First-principles data

| Crystal | Symmetry | System | Method | Remark | Result |
|---|---|---|---|---|---|
| BaAl2Te4 | Fddd | (110) facet | r2SCAN+rVV10 | may be polar | surface energy 0.50 J/m2 |
| La10Mg5Ga2Ge3O29 | P1 | - | r2SCAN+U | - | bulk modulus 154 GPa |